DFT results

compound  symmetry  case  functional  remark  ZPE-uncorrected E_bind(F_i–vacancy) with attraction taken as positive [eV]  F–vacancy binding energy (relative to interstitial F, positive for attraction, with r2SCAN ZPE correction) [eV]
RuTi  Pm-3m  F trapped at a vacancy of Ti, F next to 1 Ru and 4 Ti, one Ru atom moved from its own site to a site of Ti  PBEsol on rescaled r2SCAN geometries  not checked against measurements  2.38  2.38
zirconium  P6_3/mmc, no. 194  F at a vacancy trap site, fluorine with 5 Zr in its first coordination shell  r2SCAN+rVV10 on rescaled r2SCAN geometries  not checked against measurements  0.55  0.55